Simulation summary

Ba3Ca4PbTe8 (#139) / PET-OMat-S (machine-learned potential) / aggregate shear-wave velocity VS: 1.992 km/s / elastic Debye temperature θD: 196.0 K
ordered SbTeSe0.75S0.25 (#1) / PBEsol / aggregate shear-wave velocity VS: 1.369 km/s / elastic Debye temperature θD: 148.0 K
AgAu5Cu10 (#71) / PET-MAD-S 1.6 (machine-learned potential) / aggregate shear-wave velocity VS: 1.827 km/s / elastic Debye temperature θD: 254.5 K
LiRbSTeZn (#20) / MACE-MPA-0 (machine-learned potential) / aggregate shear-wave velocity VS: 1.422 km/s / elastic Debye temperature θD: 157.5 K
B3Co6Ge2Hf3Si (#42) / PET-OMat-S (machine-learned potential) / aggregate shear-wave velocity VS: 3.291 km/s / elastic Debye temperature θD: 475.5 K
ordered SrMn2Si1.5Ge0.5 (#38) / SevenNet-l3i5 (machine-learned potential) (remark: doubtful: it relaxed to a cell whose proportions differ from the given one's by over 8%) / aggregate shear-wave velocity VS: 2.931 km/s / elastic Debye temperature θD: 366.4 K
IrLuO12Sc5 (#1) / MACE-MPA-0+D3(BJ) (machine-learned potential) / aggregate shear-wave velocity VS: 3.389 km/s / elastic Debye temperature θD: 498.8 K
ordered Sr0.5Ca0.5InAlTe0.5Se3.5 (#1) / PET-MAD-S 1.6+D3(BJ) (machine-learned potential) / aggregate shear-wave velocity VS: 2.011 km/s / elastic Debye temperature θD: 219.1 K
K4InGa3S8 (P1) / MACE-MPA-0 (machine-learned potential) / aggregate shear-wave velocity VS: 2.243 km/s / elastic Debye temperature θD: 247.1 K
Ba2SrS3 (Immm) / PBEsol / aggregate shear-wave velocity VS: 2.576 km/s / elastic Debye temperature θD: 274.1 K
AlAs4BGa6N4 (#1) / PET-OMat-S (machine-learned potential) / aggregate shear-wave velocity VS: 3.143 km/s / elastic Debye temperature θD: 412.0 K
Ta3TiNb10Pd2 (Pmmm) / PET-MAD-S 1.6 (machine-learned potential) / aggregate shear-wave velocity VS: 2.104 km/s / elastic Debye temperature θD: 271.3 K
Al4Fe5Si (#123) / PBEsol / aggregate shear-wave velocity VS: 4.408 km/s / elastic Debye temperature θD: 651.1 K
Al3GaMn3O12Y (#148) / HSE06 (remark: not the ground state) / aggregate shear-wave velocity VS: 5.112 km/s / elastic Debye temperature θD: 802.1 K
Mg3ZnAg2F10 (Cm) / PBEsol / aggregate shear-wave velocity VS: 2.332 km/s / elastic Debye temperature θD: 335.5 K
Cu4In4Se5S3 (Imm2) / PET-MAD-S 1.6 (machine-learned potential) / aggregate shear-wave velocity VS: 2.042 km/s / elastic Debye temperature θD: 239.1 K